Al on the Mg site (Al_Mg) in Mg2ZnO3 (space group P-3m1) was studied in a hydrogen-like model (on r2SCAN's band mass) (remark: a hydrogen-like estimate), where its deepest defect level from the nearest band edge (HSE06) equals 0.03 eV and its Al donor level below the conduction band minimum (HSE06) equals 0.03 eV.

Within a hydrogen-like model (on r2SCAN's band mass), Cl on the S site (Cl_S) in Cd5OS4 (space group I-4m2) (remark: a hydrogen-like estimate) is found to have a deepest defect level from the nearest band edge (HSE06) of 0.02 eV and a Cl donor level below the conduction band minimum (HSE06) of 0.02 eV.

F on the O site (F_O) in Li7TaO6 (space group R3) was studied in the study of a defect in HSE06 (with r2SCAN's lattice and size correction), where its deepest defect level from the nearest band edge (HSE06) equals 0.99 eV and its dopant donor ionisation energy from the conduction-band edge calculated with HSE06 equals 0.99 eV.

Within a hydrogen-like model (on r2SCAN's band mass), Sn on Ga's site in Ga2GeSe (space group I-42d) (remark: a hydrogen-like estimate) is found to have a deepest defect level from the nearest band edge (HSE06) of 0.00 eV and a Sn donor level below the conduction band minimum (HSE06) of 0.00 eV.

Within a hydrogen-like model (on r2SCAN+rVV10's band mass), Mg on Li's site in Li2HgSn2F12 (space group P312) (remark: a hydrogen-like estimate) is found to have a deepest defect level from the nearest band edge (HSE06) of 0.18 eV and a dopant donor ionisation energy from the conduction-band edge calculated with HSE06 of 0.18 eV.